First-principles data

With r2SCAN, we obtain for K migration by the vacancy mechanism in RhAl [Pm-3m] (on Al's site, paired with a vacancy of Al) a q_Bader(K) at the transition state of 0.53 e, a μ(K) at the transition state of 0 Bohr magnetons, a relaxation volume at the saddle point of 12.7 Å3, a minimum K-Rh distance at the transition state of 2.67 angstrom and a minimum K-Al distance at the transition state of 3.00 angstrom.
With PBEsol, we obtain for tetragonal (P42/nmc) HfO2 with Mg on 3.12% of the cation sites, compensating vacancies on 1.56% of the O sites and uncompensated vacancies on 3.12% of the O sites (stress-free, one quasi-random Hf31MgO61 cell) (remark: the same calculation in r2SCAN+rVV10 missed its lab check; the tetragonal cell is distorted, and is tetragonal only on average; the cell is held, and may deform if free; linear only in small fields; functionals disagree widely; the atoms moved further after the cell was relaxed, which leaves some stress) an average clamped static dielectric constant of 33.7, an ε_min^S (static, smallest principal value) of 20.2, a second-largest principal static permittivity at constant strain of 33.1 and a largest principal static relative permittivity ε^S of 47.9.
Calculations on O diffusion along the coincidence interface of Ru(0001) with Si-terminated 3C-SiC(111) (4:3 supercell match, relative rotation 30°, with the strain (1.4% and 1.4%) applied to SiC) with PBEsol (remark: the same calculation in r2SCAN missed its lab check; an idealized interface) yield a ΔE_seg (reference: most stable solute site in bulk Ru, negative = segregation favored) of -2.62 eV.
Calculations on a Ga atom (with a share of the trapped electrons; neighbours O at 1.87, 1.89 and 1.92 Å; nearest metal Zn at 2.35 Å; 3.46 Å from the defect) at interstitial H (charge -1; as a hydroxyl; nearest metals Zn at 2.6 Å, In at 2.7 Å, Ga at 3.4 Å, Ga at 3.5 Å and Zn at 3.6 Å) in a-InGaZnO₄ at a low density of 5.24 g/cm³ with r2SCAN ΔSCF (remark: not checked against measurements; a learned potential made the glass; metals trap two of the electrons, and in HSE06 such forms are almost never as stable as charge +1; includes a lasting rearrangement of the glass; without the cell's charged background, about 0.2 eV higher per unit of positive charge) yield a Ga 2p chemical shift in binding energy, referenced to the average of all Ga sites in the defect-free film of -0.43 eV.
With LAK on r2SCAN geometries, we obtain for an O atom (bonded to 3 In and 1 Zn at 2.03 to 2.27 Å) in amorphous In-Ga-Zn oxide (In:Ga:Zn = 3:2:1) (defect-free, quenched sample 8) (remark: such values missed their lab check; a learned potential made the glass) a NQCC C_Q for ¹⁷O of 2.43 MHz.
Calculations on Gd-substituted Pbca HfO₂ (antipolar orthorhombic), Gd/(all cations) = 6.25%, compensating O vacancy site fraction = 1.56% (film constrained in plane to the (111) net of the polar phase, biaxially strained by +3%, own lowest-energy orientation, alloy modeled by one Hf₃₀Gd₂O₆₃ SQS) with LDA (remark: not checked against measurements) yield a total energy relative to the ferroelectric orthorhombic (Pca2_1) film of -5.9 meV per formula unit.
With r2SCAN ΔSCF on r2SCAN+rVV10 geometries, we obtain for an O atom (bonded to C and Si; one of 2 alike) of intact adsorbed Si(OEt)4 on Mo(110) with half a monolayer of O adsorbed at three-fold hollows in a (2×1) pattern (surface coverage 0.89 nm⁻²) (remark: its lab check passed, but had no case like this; at best metastable, as a reacted form is lower; the hole is probably overscreened in this small cell) an O 1s binding energy (referenced to the Fermi level, calibrated to one measured line) of 532.70 eV.
With BEEF-vdW on rescaled rev-vdW-DF2 geometries, we obtain for a single Ti-for-Ta substitution 0.6 Å deep in the N-terminated ε-TaN(101̄1) slab (remark: the same calculation in rev-vdW-DF2 missed its lab check on pure metals) a ΔE_sub (Ti from Ti(s), Ta to Ta(s)) of -1.31 eV and an E_seg (vs. equivalent site 3.7 Å deep, negative when this site is preferred) of -0.28 eV.
Calculations on the Ge_Y–Zr_Y center in cubic Y₂O₃ [Ia3̄] (minimum-energy configuration at every charge state) with HSE06 (remark: the supercell may bias an open shell's anisotropy; not checked against measurements) yield a (-1/-2) charge transition level above the VBM at -1.5% hydrostatic volume change of 5.150 eV, a (-1/-2) charge transition level above the VBM at +1.5% hydrostatic volume change of 5.037 eV, a charge transition level ε(-1/-2) relative to the VBM at -2% biaxial strain in the (001) plane, most favorable defect orientation of 5.158 eV, a charge transition level ε(-1/-2) relative to the VBM at +2% biaxial strain in the (001) plane, most favorable defect orientation of 4.956 eV, a defect level E(-1/-2) − Ev in the most stable orientation, uniaxially stressed along [110] to -1% strain of 5.102 eV and a defect level E(-1/-2) − Ev in the most stable orientation, uniaxially stressed along [110] to +1% strain of 5.083 eV.
Calculations on La interstitial in a-Zr₂Al₂O₇ (q = +3, average of the lowest-energy sites of the cells) with r2SCAN (remark: a learned potential made the glass) yield a La Bader charge of 2.20 e and a N↑ − N↓ of 0.0 Bohr magnetons.
With harmonic transition-state theory on rev-vdW-DF2, we obtain for the reaction Ru(acac)2(CO)2* → Ru(CH3C(O)CHC(CH2)O)(acac)(CO)2* + H* on Ru(0001) precovered with 5.7 NH per nm² (1.59 nm² cell, acac: acetylacetonate) (remark: this method missed its lab check on clean surfaces' barriers; any barrier to entering the layer is left out; may be too fast, as any rise to the separated fragments isn't counted) a log10 of the reactive sticking coefficient at 300 °C, neglecting site blocking by the layer of 0.0.
With HSE06, we obtain for the Al_Ge–Al_Ge center in rutile GeO₂ [P4₂/mnm] (charge -1, spin 1/2, about Cs symmetry, nucleus: Ge with 6 O at 1.84 to 1.97 Å, 1.97 Å from the atom with the most spin) (remark: the isotropic part lacks core polarization) a ⁷³Ge hyperfine principal value A1 (ordered by increasing magnitude) of 7.62 MHz, a ⁷³Ge principal hyperfine coupling constant of intermediate magnitude of 7.98 MHz and a germanium-73 hyperfine interaction along the principal axis of strongest coupling of 8.73 MHz.